First-principles data

Task: estimate the DFT (PBE) result for Ga4N2PAs [#156] (ε_[0001] = +1.5%, uniaxial).
Answer: mean transverse strain -0.343 %

Task: estimate the DFT (PBEsol) result for Cs3CuO [P63/mmc] (-0.5% uniaxial strain along [1-100]) (remark: doubtful).
Answer: mean transverse strain 0.119 %